DFT results

Task: estimate the r2SCAN+rVV10 result for OH-bearing a-Al$_{2}$O$_{3}$ + 7.2 HF(ads)/nm² in a rearranged geometry (1.11 nm^2 surface supercell) (remark: a rebuilt layer, which a real surface needn't reach; one patch of a glass that a learned potential made).
Answer: mean net Bader charge before modification, lifted surface O atoms bonded to 2 added H atoms -1.72 e and post-modification mean Bader charge, lifted surface O bonded to 2 added H -1.20 e

Task: estimate the r2SCAN-D4/SMD//B3LYP-D4 result for the aqueous cleavage of the Al-O bond of Al(OH)2(H2O)-OSi(OH)3 (a cluster model of a silicate of Al) by HBr (3 further explicit waters, etchant at 1 mol/L, its parts already together, a path on which the metal first binds the new group) (remark: this method missed its lab check; includes the metal's uptake of water; the metal may hold too few waters; forms with a further bridge, which can be much lower, were left out).
Answer: free energy of the pre-reaction complex with respect to the isolated reactants at 25 °C -34.2 kJ/mol, free energy of activation from the separated reactants to the first transition state at 25 °C (Al–Br bond formation with 3 hydrogen transfers) 4.2 kJ/mol, G(intermediate) − G(separated reactants) at 25 °C (bond intact, new non-aqua ligand on the metal) 11.2 kJ/mol, Gibbs free energy of TS2 (Al–O bond cleavage) relative to the separated reactants at 25 °C 25.7 kJ/mol and Gibbs free energy of the product complex relative to the separated reactants at 25 °C 1.8 kJ/mol

Task: estimate the r2SCAN on HSE06 geometries result for a defect pair of a substitutional B impurity at the Si site and a substitutional As impurity at the Si site in alpha-quartz SiO$_{2}$ in P3$_{2}$21 (charge +1, spin 1/2, about C1 symmetry, nucleus: As with 4 O at 1.66 to 1.68 Å, part of the defect, 3.92 Å from the atom with the most spin) (remark: HSE06, which gave the structure, may spread the hole too far; the isotropic part lacks core polarization; in a test radical the isotropic part was over 25% off the all-electron value).
Answer: isotropic part of the ⁷⁵As hyperfine interaction -9.74 MHz and axial hyperfine interaction parameter b for ⁷⁵As (where A∥ = a + 2b) -0.08 MHz

Task: estimate the PBEsol (partly with r2SCAN force constants) + T-matrix and Boltzmann transport result for a substitutional Sr impurity at the Si site in zinc-blende SiC (+2 charge state with 2 unpaired e⁻, excluding scattering by free carriers) (remark: the same calculation in r2SCAN missed its lab check on dopants that give free carriers; the defect's scattering is probably a little low; leaves out scattering by the defect's spin or reorientation; may not be converged in the phonon mesh; from a small supercell, whose images affect the defect strongly).
Answer: critical defect concentration for a 10% drop in κ$_{L}$ at 300 K 1.1e+18 per cm³ and critical defect concentration for a 50% drop in κ$_{L}$ at 300 K 2.4e+19 per cm³